Compound & Space group & Theory & Remark & Result \\
\hline
tetragonal Cs2F10K2Mg3 & I4/mmm, No. 139 & r²SCAN+rVV10 & - & formation energy from the elements -3.48 eV atom⁻¹ \\
orthorhombic MgNiO12Ta4 & Cmmm, No. 65 & PBE0 & - & atomic volume 11.3 Å^3/atom \\
(010)-oriented orthorhombic B12C2Mg surface & - & r2SCAN & - & surface energy 2.81 J m⁻² \\
(11-23)-oriented rhombohedral InMgO2 surface & R-3m, No. 166 & r²SCAN+U & perhaps lowered by a distortion & surface energy 0.10 J m⁻² \\